DFT results

r2SCAN+rVV10 predicts that Sc2SeBr2 in #166 has an unscreened free-electron (Drude) plasma energy of 3.13 eV, a smallest eigenvalue of the unscreened plasma frequency tensor of 0.33 eV, a lowest-energy plasmon of 2.47 eV, a width of the transparency window above the plasmon of 2.14 eV, a quasi-static Q_LSPR (−ε_1/ε_2) at 633 nm of 0.13 and a solar-weighted absorptance of an optically thick sample of 50 %.
r2SCAN gives SrCa12Zn6 in Im-3 an unscreened free-electron (Drude) plasma energy of 2.17 eV, a lowest-energy plasmon of 9.31 eV, a quasi-static Q_LSPR (−ε_1/ε_2) at 633 nm of 1.6, a solar-weighted absorptance of an optically thick sample of 25 %, a visible transmittance T_vis at a film thickness of 10 nm of 53 % and an average interband dielectric loss factor ε″ over the 800–2500 nm band of 36.
r2SCAN predicts that Mg2Pd3Al5 in Cmc21 has an unscreened free-electron (Drude) plasma energy of 4.44 eV, a smallest eigenvalue of the unscreened plasma frequency tensor of 3.21 eV, a lowest-energy plasmon of 15.69 eV, a quasi-static Q_LSPR (−ε_1/ε_2) at 633 nm of 0.52, a solar-weighted absorptance of an optically thick sample of 31 % and a visible transmittance T_vis at a film thickness of 10 nm of 22 %.
r2SCAN gives BaMgZnGa in #160 an unscreened free-electron (Drude) plasma energy of 3.49 eV, a smallest eigenvalue of the unscreened plasma frequency tensor of 2.58 eV, a lowest-energy plasmon of 9.83 eV, a quasi-static Q_LSPR (−ε_1/ε_2) at 633 nm of 0.45, a solar-weighted absorptance of an optically thick sample of 44 % and a visible transmittance T_vis at a film thickness of 10 nm of 34 %.
r2SCAN predicts that HoAgPb in P63mc has an unscreened free-electron (Drude) plasma energy of 1.96 eV, a smallest eigenvalue of the unscreened plasma frequency tensor of 1.39 eV, a lowest-energy plasmon of 12.77 eV, a solar-weighted absorptance of an optically thick sample of 48 %, a visible transmittance T_vis at a film thickness of 10 nm of 17 % and a width of the photon-energy range with hyperbolic dispersion of 0.00 eV.
r2SCAN gives Ti2TaAlC2 in #194 an unscreened free-electron (Drude) plasma energy of 3.06 eV, a lowest-energy plasmon of 18.35 eV, a solar-weighted absorptance of an optically thick sample of 47 %, a visible transmittance T_vis at a film thickness of 10 nm of 25 %, a width of the photon-energy range with hyperbolic dispersion of 0.00 eV and an average interband dielectric loss factor ε″ over the 800–2500 nm band of 31.
r2SCAN predicts that Zr4RuRh3 in #139 has an unscreened free-electron (Drude) plasma energy of 5.35 eV, a smallest eigenvalue of the unscreened plasma frequency tensor of 5.23 eV, a lowest-energy plasmon of 11.49 eV, a quasi-static Q_LSPR (−ε_1/ε_2) at 633 nm of 0.09, a solar-weighted absorptance of an optically thick sample of 41 % and a visible transmittance T_vis at a film thickness of 10 nm of 34 %.
r2SCAN gives V2MoAu in #129 an unscreened free-electron (Drude) plasma energy of 3.29 eV, a lowest-energy plasmon of 11.17 eV, a quasi-static Q_LSPR (−ε_1/ε_2) at 633 nm of 0.24, a solar-weighted absorptance of an optically thick sample of 35 %, a visible transmittance T_vis at a film thickness of 10 nm of 14 % and a width of the photon-energy range with hyperbolic dispersion of 0.00 eV.
r2SCAN gives GaAlSn in F-43m an unscreened free-electron (Drude) plasma energy of 2.71 eV, a lowest-energy plasmon of 13.61 eV, a quasi-static Q_LSPR (−ε_1/ε_2) at 633 nm of 3.0, a solar-weighted absorptance of an optically thick sample of 14 %, a visible transmittance T_vis at a film thickness of 10 nm of 22 % and an average interband dielectric loss factor ε″ over the 800–2500 nm band of 170.
r2SCAN gives NdRu2Ge2 in #139 an unscreened free-electron (Drude) plasma energy of 4.44 eV, a smallest eigenvalue of the unscreened plasma frequency tensor of 3.68 eV, a lowest-energy plasmon of 15.18 eV, a solar-weighted absorptance of an optically thick sample of 50 %, a visible transmittance T_vis at a film thickness of 10 nm of 30 % and a width of the photon-energy range with hyperbolic dispersion of 0.00 eV.
r2SCAN gives Pd5TlSb in P4/mmm an unscreened free-electron (Drude) plasma energy of 3.23 eV, a smallest eigenvalue of the unscreened plasma frequency tensor of 3.04 eV, a quasi-static Q_LSPR (−ε_1/ε_2) at 633 nm of 0.63, a solar-weighted absorptance of an optically thick sample of 34 %, a visible transmittance T_vis at a film thickness of 10 nm of 23 % and a width of the photon-energy range with hyperbolic dispersion of 0.00 eV.
r2SCAN predicts that ordered Ni3Sb0.5As0.5 in #123 has an unscreened free-electron (Drude) plasma energy of 3.72 eV, a smallest eigenvalue of the unscreened plasma frequency tensor of 3.33 eV, a lowest-energy plasmon of 17.57 eV, a quasi-static Q_LSPR (−ε_1/ε_2) at 633 nm of 0.48, a solar-weighted absorptance of an optically thick sample of 40 % and a visible transmittance T_vis at a film thickness of 10 nm of 26 %.
r2SCAN predicts that Mg3Sn4 in R-3m has an unscreened free-electron (Drude) plasma energy of 9.15 eV, a smallest eigenvalue of the unscreened plasma frequency tensor of 8.97 eV, a lowest-energy plasmon of 13.23 eV, a quasi-static Q_LSPR (−ε_1/ε_2) at 633 nm of 4.3, a solar-weighted absorptance of an optically thick sample of 14 % and a visible transmittance T_vis at a film thickness of 10 nm of 41 %.
r2SCAN predicts that ScHfZn2 in #123 has an unscreened free-electron (Drude) plasma energy of 3.45 eV, a smallest eigenvalue of the unscreened plasma frequency tensor of 3.36 eV, a lowest-energy plasmon of 14.41 eV, a solar-weighted absorptance of an optically thick sample of 48 %, a visible transmittance T_vis at a film thickness of 10 nm of 22 % and a width of the photon-energy range with hyperbolic dispersion of 0.00 eV.
r2SCAN gives YIr6Ge4 in P-6m2 an unscreened free-electron (Drude) plasma energy of 2.64 eV, a smallest eigenvalue of the unscreened plasma frequency tensor of 2.38 eV, a lowest-energy plasmon of 21.61 eV, a solar-weighted absorptance of an optically thick sample of 49 %, a visible transmittance T_vis at a film thickness of 10 nm of 24 % and a width of the photon-energy range with hyperbolic dispersion of 0.00 eV.
r2SCAN gives Sc5PSe5 in C2/m an unscreened free-electron (Drude) plasma energy of 3.44 eV, a smallest eigenvalue of the unscreened plasma frequency tensor of 2.88 eV, a lowest-energy plasmon of 1.33 eV, a width of the transparency window above the plasmon of 0.00 eV, a solar-weighted absorptance of an optically thick sample of 66 % and a visible transmittance T_vis at a film thickness of 10 nm of 69 %.
r2SCAN gives MoPt2Ag in #123 an unscreened free-electron (Drude) plasma energy of 5.97 eV, a smallest eigenvalue of the unscreened plasma frequency tensor of 5.57 eV, a quasi-static Q_LSPR (−ε_1/ε_2) at 633 nm of 0.11, a solar-weighted absorptance of an optically thick sample of 33 %, a visible transmittance T_vis at a film thickness of 10 nm of 15 % and a width of the photon-energy range with hyperbolic dispersion of 0.00 eV.
r2SCAN gives NbMo5 in #12 an unscreened free-electron (Drude) plasma energy of 7.86 eV, a smallest eigenvalue of the unscreened plasma frequency tensor of 7.70 eV, a lowest-energy plasmon of 11.15 eV, a quasi-static Q_LSPR (−ε_1/ε_2) at 633 nm of 0.03, a solar-weighted absorptance of an optically thick sample of 33 % and a visible transmittance T_vis at a film thickness of 10 nm of 14 %.
r2SCAN+rVV10 predicts that SnSbSe3 in #160 has an unscreened free-electron (Drude) plasma energy of 3.07 eV, a smallest eigenvalue of the unscreened plasma frequency tensor of 2.98 eV, a lowest-energy plasmon of 17.36 eV, an interband absorption edge of 0.38 eV, a solar-weighted absorptance of an optically thick sample of 53 % and a visible transmittance T_vis at a film thickness of 10 nm of 19 %.
r2SCAN predicts that Sc2SnP in #63 has an unscreened free-electron (Drude) plasma energy of 2.95 eV, a smallest eigenvalue of the unscreened plasma frequency tensor of 2.36 eV, a lowest-energy plasmon of 15.91 eV, a solar-weighted absorptance of an optically thick sample of 56 %, a visible transmittance T_vis at a film thickness of 10 nm of 28 % and a width of the photon-energy range with hyperbolic dispersion of 0.00 eV.
r2SCAN+rVV10 gives La4BiSb2Se in #10 an unscreened free-electron (Drude) plasma energy of 3.05 eV, a lowest-energy plasmon of 0.87 eV, a width of the transparency window above the plasmon of 0.23 eV, a solar-weighted absorptance of an optically thick sample of 64 %, a visible transmittance T_vis at a film thickness of 10 nm of 42 % and a width of the photon-energy range with hyperbolic dispersion of 0.00 eV.
r2SCAN gives Zr2Se3 in #163 an unscreened free-electron (Drude) plasma energy of 2.62 eV, a smallest eigenvalue of the unscreened plasma frequency tensor of 1.08 eV, a lowest-energy plasmon of 18.85 eV, a solar-weighted absorptance of an optically thick sample of 61 %, a visible transmittance T_vis at a film thickness of 10 nm of 60 % and a width of the photon-energy range with hyperbolic dispersion of 0.19 eV.
r2SCAN predicts that Th8In in #139 has an unscreened free-electron (Drude) plasma energy of 4.33 eV, a lowest-energy plasmon of 12.13 eV, a quasi-static Q_LSPR (−ε_1/ε_2) at 633 nm of 0.84, a solar-weighted absorptance of an optically thick sample of 22 %, a visible transmittance T_vis at a film thickness of 10 nm of 13 % and a width of the photon-energy range with hyperbolic dispersion of 0.00 eV.
r2SCAN predicts that V2CS in R-3m has an unscreened free-electron (Drude) plasma energy of 2.93 eV, a smallest eigenvalue of the unscreened plasma frequency tensor of 1.49 eV, a lowest-energy plasmon of 23.61 eV, a solar-weighted absorptance of an optically thick sample of 44 %, a visible transmittance T_vis at a film thickness of 10 nm of 27 % and a width of the photon-energy range with hyperbolic dispersion of 0.00 eV.
r2SCAN predicts that Ta2Nb4Si5 in #72 has an unscreened free-electron (Drude) plasma energy of 2.57 eV, a smallest eigenvalue of the unscreened plasma frequency tensor of 1.95 eV, a lowest-energy plasmon of 20.45 eV, a solar-weighted absorptance of an optically thick sample of 44 %, a visible transmittance T_vis at a film thickness of 10 nm of 23 % and a width of the photon-energy range with hyperbolic dispersion of 0.00 eV.
r2SCAN gives Hf3Zr3IrSb2 in #189 an unscreened free-electron (Drude) plasma energy of 3.38 eV, a smallest eigenvalue of the unscreened plasma frequency tensor of 1.83 eV, a lowest-energy plasmon of 17.80 eV, a solar-weighted absorptance of an optically thick sample of 45 %, a visible transmittance T_vis at a film thickness of 10 nm of 22 % and a width of the photon-energy range with hyperbolic dispersion of 0.00 eV.
r2SCAN gives MgV6Ge6 in #191 an unscreened free-electron (Drude) plasma energy of 2.80 eV, a smallest eigenvalue of the unscreened plasma frequency tensor of 2.15 eV, a lowest-energy plasmon of 18.84 eV, a solar-weighted absorptance of an optically thick sample of 46 %, a visible transmittance T_vis at a film thickness of 10 nm of 25 % and a width of the photon-energy range with hyperbolic dispersion of 0.00 eV.
r2SCAN gives CaNiGa3 in #63 an unscreened free-electron (Drude) plasma energy of 4.21 eV, a smallest eigenvalue of the unscreened plasma frequency tensor of 4.03 eV, a lowest-energy plasmon of 13.79 eV, a quasi-static Q_LSPR (−ε_1/ε_2) at 633 nm of 0.27, a solar-weighted absorptance of an optically thick sample of 39 % and a visible transmittance T_vis at a film thickness of 10 nm of 26 %.
r2SCAN gives Sc2Ag2In in #127 an unscreened free-electron (Drude) plasma energy of 3.84 eV, a smallest eigenvalue of the unscreened plasma frequency tensor of 2.65 eV, a lowest-energy plasmon of 11.81 eV, a quasi-static Q_LSPR (−ε_1/ε_2) at 633 nm of 0.02, a solar-weighted absorptance of an optically thick sample of 41 % and a visible transmittance T_vis at a film thickness of 10 nm of 26 %.
r2SCAN gives CaAu2In in #194 an unscreened free-electron (Drude) plasma energy of 5.60 eV, a smallest eigenvalue of the unscreened plasma frequency tensor of 4.32 eV, a lowest-energy plasmon of 11.08 eV, a quasi-static Q_LSPR (−ε_1/ε_2) at 633 nm of 1.4, a solar-weighted absorptance of an optically thick sample of 27 % and a visible transmittance T_vis at a film thickness of 10 nm of 45 %.
r2SCAN gives C40 niobium digermanide an unscreened free-electron (Drude) plasma energy of 3.41 eV, a smallest eigenvalue of the unscreened plasma frequency tensor of 3.25 eV, a lowest-energy plasmon of 19.45 eV, a solar-weighted absorptance of an optically thick sample of 45 %, a visible transmittance T_vis at a film thickness of 10 nm of 13 % and a width of the photon-energy range with hyperbolic dispersion of 0.00 eV.
r2SCAN+rVV10 gives Ag2AuSiTe4 in #121 an unscreened free-electron (Drude) plasma energy of 2.67 eV, a smallest eigenvalue of the unscreened plasma frequency tensor of 2.55 eV, a lowest-energy plasmon of 13.40 eV, a solar-weighted absorptance of an optically thick sample of 68 %, a visible transmittance T_vis at a film thickness of 10 nm of 53 % and a width of the photon-energy range with hyperbolic dispersion of 0.00 eV.